DFT results

Task: estimate the LDA result for intermetallic HfCuSn (P6₃/mmc) (remark: doubtful: the k-mesh, or the interpolation on it, may be too coarse).
Answer: near-Fermi-level density of states (DOS, window half-width ≈ 0.2 eV) 0.359 states/eV per atom

Task: estimate the LDA result for Ca₆AlGaO₂ (calcium aluminum gallium oxide) (Fm3̄m).
Answer: near-Fermi-level density of states (DOS, window half-width ≈ 0.2 eV) 0.749 states/eV per atom

Q: What does PBEsol give for intermetallic MoMg₆ (Fm3̄m)?
A: The near-Fermi-level density of states (DOS, window half-width ≈ 0.2 eV) is 0.894 states/eV per atom, the Voigt–Reuss–Hill shear modulus is 23.75 GPa, the Hill Young's modulus E_H is 61.87 GPa, the single-crystal elastic constant C11 is 71.29 GPa, the single-crystal elastic constant C12 is 42.73 GPa and the single-crystal elastic constant C44 is 33.39 GPa.

Task: estimate the PBEsol result for Pt8Ge (I4/mmm).
Answer: near-Fermi-level density of states (DOS, window half-width ≈ 0.2 eV) 1.021 states/eV per atom